First-principles data

We ran r2SCAN meta-GGA on a substitutional boron impurity at the silicon site adjacent to a hydrogen interstitial defect (B_Si–H_i) in hafnium silicate (HfSiO4) (I41/amd) (q = 0) (remark: such values missed their lab check) and found that its initial-state O 1s core-level binding energy shift relative to the pristine crystal for an atom 1.4 Å from the defect center is 0.17 eV, its initial-state O 1s core-level binding energy shift relative to the pristine crystal for an atom 1.5 Å from the defect center is -0.05 eV, its initial-state O 1s core-level binding energy shift relative to the pristine crystal for an atom 1.8 Å from the defect center is -0.14 eV, its initial-state O 1s core-level binding energy shift relative to the pristine crystal for an atom 2.1 Å from the defect center is -0.10 eV, its initial-state O 1s core-level binding energy shift relative to the pristine crystal for an atom 2.8 Å from the defect center is 0.20 eV and its initial-state O 1s core-level binding energy shift relative to the pristine crystal for an atom 2.9 Å from the defect center is 0.02 eV.
We ran r2SCAN meta-GGA on an O atom (bonded to 1 In and 2 Zn; 3.38 Å from the defect) at an O vacancy (charge +2; the missing O was bonded to 1 In and 3 Zn; nearest metals Zn at 2.0 Å, Zn at 2.5 Å, In at 2.5 Å, Zn at 2.9 Å and Zn at 3.2 Å) in amorphous InGaZnO4 of low density (4.75 g/cm³) (remark: not checked against measurements; a learned potential made the glass; without the cell's charged background, about 0.2 eV higher per unit of positive charge; with the core hole its sign may differ) and found that its initial-state O 1s core-level binding energy shift relative to the O average in the defect-free film is -0.23 eV and its O 1s binding energy shift in the initial-state approximation, relative to the same atom without the defect is 0.01 eV.
We ran HSE06 hybrid DFT on a substitutional indium dopant adjacent to a chromium interstitial defect (In_Si–Cr_i) in diamond cubic silicon (charge +1, spin 2, about Cs symmetry, nucleus: Cr with 9 Si at 2.52 to 2.85 Å and 1 In at 2.61 Å, part of the defect and with the most spin) (remark: not checked against measurements) and found that its ⁵³Cr quadrupole coupling constant is 14.8 MHz and its EFG asymmetry parameter η is 0.26.
We ran DFT (PBEsol) on Cl diffusion along the Σ7 (321)[-111] symmetric tilt grain boundary in bcc Mo (remark: the same calculation in r2SCAN missed its lab check) and found that its segregation energy from the Mo lattice interior, most stable bulk site as reference (negative = stable segregation) is -1.95 eV.
When NH3-promoted Si–N hydrolysis of the silicon nitride model cluster Si(NH2)F2-NHSiH3 in water (3 added explicit waters, c(etchant) = 1 mol/L, associative path instead of the lowest path located) is calculated with ωB97M-V/C-PCM//B3LYP-D4 (remark: this method missed its lab check; ωB97M-V's Si-N barriers are far below those from measured etch rates), the maximum Gibbs energy rise from the reactants or any minimum to a later transition state at 25 °C is 56.7 kJ mol⁻¹.
We ran r2SCAN on HSE06 geometries on a substitutional iridium impurity at the gallium site (IrGa) in cubic gallium arsenide (charge 0, spin 1, about Cs symmetry, nucleus: Ga with 4 As at 2.45 Å, 4.05 Å from the atom with the most spin, mean of 2 alike) (remark: the ground state is unsure; the isotropic part lacks core polarization; in a test radical the isotropic part was over 25% off the all-electron value) and found that its A_iso(⁶⁹Ga) is 52.5 MHz and its anisotropic part (A∥ − a_iso)/2 of the ⁶⁹Ga hyperfine interaction is 3.62 MHz.
When gaseous [InH3]2 (name: indium trihydride dimer) is calculated with binary-encounter-Bethe (BEB) theory on G0W0 levels//ωB97X-D3(BJ) (remark: not checked against measurements), the total electron-impact ionization cross section at 12 eV is 0.494 Å², the total electron-impact ionization cross section at 15 eV is 2.17 Å², the total electron-impact ionization cross section at 20 eV is 4.71 Å², the total electron-impact ionization cross section at 30 eV is 7.96 Å², the total electron-impact ionization cross section at 50 eV is 10.6 Å² and the total electron-impact ionization cross section at 70 eV is 11.1 Å².
We ran r2SCAN+rVV10//rev-vdW-DF2 on the surface reaction SiHCl3(ads) → SiHCl2(ads) + Cl(ads) on Co/Si-terminated CoSi(100) initially covered with CH2CHCH2 at 3.4 per nm² (1.17 nm² of surface per periodic cell) (remark: the same calculation in rev-vdW-DF2 missed its lab check on clean surfaces' barriers; the layer rearranges into a higher form than its reference, and a lower one may exist; the barrier may be too high, as the path starts above the reactants' lowest state; the barrier may be too low, as DFT didn't follow the whole path; the slab's lower magnetic state isn't used) and found that its transition-state energy relative to the adsorbed reactant is 0.77 eV and its reverse activation energy relative to the separately adsorbed products is 1.23 eV.
When gaseous MoClF3 is calculated with ωB97M-V//ωB97X-D3(BJ), the GS spin multiplicity is 3.
When an ordered monolayer of the carboxylic acid C13H26O2 (R-COOH → RCOO* + H*, R = dodecyl, H* on a surface anion) on bare β-Ga2O3(010) is calculated with BEEF-vdW on rev-vdW-DF2 geometries (remark: this kind of calculation missed its lab check), the packing density with the lowest energy per molecule among 1.46, 2.91 and 4.37 is 1.46 molecules/nm².
When a substitutional hafnium impurity at the aluminum site adjacent to a substitutional silicon impurity at the aluminum site (HfAl–SiAl) in wurtzite aluminum nitride (lowest formation energy configuration for each q) is calculated with DD-r2SCAN (remark: not checked against measurements), the ΔV_rel (q = +1, EF = EV) is 5.4 Å³, the relaxation volume in charge state +1 with the Fermi level at the conduction band minimum is 12.4 Å³, the ∂E^f/∂ε_biax, (001) plane, tensile ε > 0, q = +1, EF = VBM is -101 meV/%, the lowest slope of formation energy vs. tensile strain among defect orientations, uniaxial stress along [100], charge +1, Fermi level at the valence band maximum is -75 meV/% and the strain coefficient of the formation energy (tension positive) for uniaxial loading along [100] with free lateral relaxation, most positive over orientations, charge +1, Fermi level at EV is -11 meV/%.
We ran r2SCAN meta-GGA on an In atom (bonded to 6 O; 3.92 Å from the defect) at an O vacancy holding one H (charge +1; as H on metal; the missing O was bonded to 3 In; nearest metals In at 1.9 Å, In at 2.0 Å, In at 2.1 Å, Zn at 3.5 Å and In at 3.5 Å) in a-InZnO (In:Zn = 5:1) (remark: not checked against measurements; a learned potential made the glass; without the cell's charged background, about 0.2 eV higher per unit of positive charge; with the core hole its sign may differ) and found that its initial-state In 1s core-level binding energy shift relative to the In average in the defect-free film is -0.27 eV and its In 1s binding energy shift in the initial-state approximation, relative to the same atom without the defect is -0.31 eV.
When Sb interstitial in a-Ni50Zr50 (relaxation started from the biggest holes in the network, averaged over sites) is calculated with PBEsol on r2SCAN geometries (remark: not checked against measurements; a learned potential made the glass), the heat of solution relative to bulk Sb is -0.63 eV and the solution energy at the saddle point of the lowest-barrier hop, relative to bulk Sb is 0.37 eV.
When a C atom (in CH3S; bonded to 3 H and S) of reacted MeSH (split into CH3S (on Hf) and H (on O)) on clean (-111)-oriented monoclinic HfO2 surface (coverage 0.76 × 10¹⁴ cm⁻²) is calculated with r2SCAN on r2SCAN+rVV10 geometries (remark: other products may be lower), the Bader effective charge of carbon in the ground state is -0.19 e, the Bader atomic charge q(C) in the core-hole final state, hole charge counted is -1.16 e and the increase in the adsorbate's Bader electron population with the core hole (an overestimate of the charge transfer) is 0.23.
We ran r2SCAN+rVV10 on wurtzite AlN with Zn on 8.33% of the cation sites and Zr on 8.33% of the cation sites ((0001) film at -2% biaxial strain, one quasi-random Al40Zn4Zr4N48 cell, lowest unconstrained path found for polarization reversal in 48 formula units) and found that its average volume per cation in the transition-state structure is 21.59 Å³, its ratio of lattice constants c/a at the transition state is 1.671 and its calculated energy gap (at the transition state) is 2.66 eV.
When the reaction Si-O-H* + ZrCl4 → Si-O-ZrCl3* + HCl (next cycle's ligand exchange; following O-H* + SiCl4 → O-SiCl3* + HCl and then O-SiCl3* + H2O → O-SiCl2(OH)* + HCl and then O-SiCl2(OH)* + H2O → O-SiCl(OH)2* + HCl and then O-SiCl(OH)2* + H2O → O-Si(OH)3* + HCl; the grafted Si is bonded to one O of the surface) on α-cristobalite SiO2(101) with 4.9 single silanols per nm² (1.63 nm² cell) is calculated with r2SCAN+rVV10 (remark: charges from the smooth valence density), the QTAIM charge on the reacting O atom at the transition state is -1.46 e, the QTAIM charge on the reacting H atom at the transition state is 0.44 e, the QTAIM charge on the reacting Zr atom at the transition state is 2.49 e and the QTAIM charge on the reacting Cl atom at the transition state is -0.45 e.